Computed values

formula, space group, case, theory, remark, result
MoNi14Ga, "P4/mmm, no. 123", "point defect Co_Ni (site 1 of 5), 1 of 28 replaced", PBEsol, -, mean density of states in a window of roughly ±0.4 eV centred on EF 1.311 states/eV per atom; degree of spin polarisation around EF -35.92 %; total spin moment ms of the cell 10.11 Bohr magnetons; highest spin moment of any atom 1.959 Bohr magnetons
TiTa5W6, "C2/m, no. 12", -, GAM, -, mean density of states in a window of roughly ±0.4 eV centred on EF 0.894 states/eV per atom
ZrNbW4, "F-43m, no. 216", -, rev-vdW-DF2, -, mean density of states in a window of roughly ±0.4 eV centred on EF 0.620 states/eV per atom
CaY2Au3, "P4/mmm, no. 123", "point defect Pt_Au (14-fold site), 1 of 12 replaced", MS-PBEl, -, mean density of states in a window of roughly ±0.4 eV centred on EF 0.554 states/eV per atom
Be12Ti, C2/m, "neutral Ti-on-Be antisite (12-fold site), 26-atom cell", LAK, -, mean density of states in a window of roughly ±0.4 eV centred on EF 0.204 states/eV per atom
Zr4P3S, "R-3m, no. 166", -, r²SCAN, -, mean density of states in a window of roughly ±0.4 eV centred on EF 0.434 states/eV per atom
SrAg6Sn2, "P4/mmm, no. 123", "point defect Cu_Ag (14-fold site), 1 of 24 replaced", PBEsol, -, mean density of states in a window of roughly ±0.4 eV centred on EF 0.300 states/eV per atom
In3S4, "Fd-3m, no. 227", -, LDA, -, mean density of states in a window of roughly ±0.4 eV centred on EF 0.312 states/eV per atom
Ti4Al3, Cmmm, -, HISS, -, mean density of states in a window of roughly ±0.4 eV centred on EF 0.427 states/eV per atom
Ta2NbVN4, "Pmm2, no. 25", -, HSE06, -, mean density of states in a window of roughly ±0.4 eV centred on EF 0.043 states/eV per atom
Hf2ZrFe6Al3, "Immm, no. 71", -, optB88-vdW, -, mean density of states in a window of roughly ±0.4 eV centred on EF 1.062 states/eV per atom; degree of spin polarisation around EF -40.73 %; highest spin moment of any atom 0.459 Bohr magnetons
Sr2RuZnO6, "I4/m, no. 87", "neutral point defect V_Zn, supercell size: 40 atoms", PBEsol, -, mean density of states in a window of roughly ±0.4 eV centred on EF 0.444 states/eV per atom; degree of spin polarisation around EF 48.19 %; total spin moment ms of the cell 5.874 Bohr magnetons; highest spin moment of any atom 0.804 Bohr magnetons
Ni4AuIn, "F-43m, no. 216", "neutral point defect V_Ni, supercell size: 24 atoms", r²SCAN, -, mean density of states in a window of roughly ±0.4 eV centred on EF 0.857 states/eV per atom; highest spin moment of any atom 0.587 Bohr magnetons
IrAg2CuAl4, P3m1, "Au substituting for Ir, 1 in 4", HSE03, -, mean density of states in a window of roughly ±0.4 eV centred on EF 0.191 states/eV per atom
CoPtSe4, "P1, no. 1", -, PBEsol, -, mean density of states in a window of roughly ±0.4 eV centred on EF 0.468 states/eV per atom
CaMg2Pt9, "R-3m, no. 166", "neutral point defect V_Pt (12-fold site), supercell size: 36 atoms", r²SCAN, -, mean density of states in a window of roughly ±0.4 eV centred on EF 0.560 states/eV per atom
Pd7PtGe4Si4, "Cm, no. 8", far configuration, optB88-vdW, -, mean density of states in a window of roughly ±0.4 eV centred on EF 0.263 states/eV per atom
ZrTi4VN6, "P1, no. 1", "neutral point defect Vac_N (next to 5 Ti and 1 V), supercell size: 36 atoms", PBEsol, -, mean density of states in a window of roughly ±0.4 eV centred on EF 0.450 states/eV per atom
Hf3Nb3TiC7, "Cm, no. 8", -, r²SCAN, -, mean density of states in a window of roughly ±0.4 eV centred on EF 0.242 states/eV per atom
Ti2PtPdIn2, "P-6m2, no. 187", "point defect Zn_In (next to 3 Pd, 2 Pt and 6 Ti), 1 of 12 replaced", r2SCAN+SOC, -, mean density of states in a window of roughly ±0.4 eV centred on EF 0.662 states/eV per atom
Ru5Ir2Ni3, P3m1, -, HSE06, -, mean density of states in a window of roughly ±0.4 eV centred on EF 0.562 states/eV per atom; degree of spin polarisation around EF 2.27 %; highest spin moment of any atom 1.280 Bohr magnetons
Cr5B2P, "Fmmm, no. 69", "point defect Sb_Cr (9-fold site), 1 of 20 replaced", rSCAN, -, mean density of states in a window of roughly ±0.4 eV centred on EF 0.927 states/eV per atom
Fe6BSi2, P31m, "neutral Fe vacancy (13-fold site), 27-atom cell", LDA, -, mean density of states in a window of roughly ±0.4 eV centred on EF 0.645 states/eV per atom; degree of spin polarisation around EF -41.93 %; total spin moment ms of the cell 34.73 Bohr magnetons; highest spin moment of any atom 2.329 Bohr magnetons
Mg2LaSi2, "P4/mmm, no. 123", "neutral point defect Si_i, supercell size: 40 atoms", optB88-vdW, -, mean density of states in a window of roughly ±0.4 eV centred on EF 0.309 states/eV per atom
rock-salt cadmium selenide, -, "point defect Cu_Cd, 1 of 16 replaced", PBEsol, -, mean density of states in a window of roughly ±0.4 eV centred on EF 0.229 states/eV per atom
PdCu5, "Cmmm, no. 65", "point defect Pt_Cu (site 1 of 3), 1 of 30 replaced", r²SCAN, -, mean density of states in a window of roughly ±0.4 eV centred on EF 0.311 states/eV per atom
FeCoHfSi2, "I-4m2, no. 119", "neutral point defect V_Fe, supercell size: 25 atoms", r2SCAN+rVV10, -, mean density of states in a window of roughly ±0.4 eV centred on EF 0.490 states/eV per atom
Zr2MoRh, "Fm-3m, no. 225", "neutral point defect Mo_Rh, supercell size: 32 atoms", optB86b-vdW, doubtful, mean density of states in a window of roughly ±0.4 eV centred on EF 0.888 states/eV per atom
Ti4C3N, "Pm-3m, no. 221", "point defect O_N, 1 of 4 replaced", PBEsol, -, mean density of states in a window of roughly ±0.4 eV centred on EF 0.259 states/eV per atom
LaAuSi, "P6_3/mmc, no. 194", -, TASK, -, mean density of states in a window of roughly ±0.4 eV centred on EF 0.378 states/eV per atom
Sc2Co3Si, P63/mmc, -, r2SCAN+rVV10, -, mean density of states in a window of roughly ±0.4 eV centred on EF 0.924 states/eV per atom
Si5C, "Cm, no. 8", "point defect Sb_Si (site 5 of 10), 10% Sb-doped", r²SCAN, -, mean density of states in a window of roughly ±0.4 eV centred on EF 0.193 states/eV per atom